Computed values

ωB97M-V/SMD//B3LYP-D4 gives the first reaction intermediate as aqueous Br2 oxidizes the Ga-Sb bond of Ga(OH)2(H2O)-SbH2 (a GaSb cluster model) (3 further explicit waters, etchant at 1 mol/L, multistep oxidation; at this point: with the bond whole and no new group other than water on the metal after the oxidant has split) a Ga-Sb WBO (bond to leaving group) of 0.59, an IAO charge on the central Ga atom of 1.21 e and a leaving Sb atom charge (IAO) of 0.83 e.